DFT results

Crystal & Symmetry & Method & Result \\
\hline
MgCu3Zn3 intermetallic & P6_3/m, No. 176 & r²SCAN & plasma frequency 7.10 eV; rms Fermi velocity 9.94 ×10⁵ m/s; resistivity times mean free path 10.1 ×10⁻¹⁶ Ω m²; lowest plasma frequency 6.51 eV; highest plasma frequency 8.14 eV; resistivity times mean free path along best axis 8.26 ×10⁻¹⁶ Ω m² \\
rhombohedral acetamide (C2H5NO) & - & r²SCAN+rVV10 & mean Bader basin volume (C) 8.2 Å³; mean Bader basin volume (H) 4.9 Å³; mean Bader basin volume (O) 17.0 Å³; mean Bader basin volume (N) 16.8 Å³ \\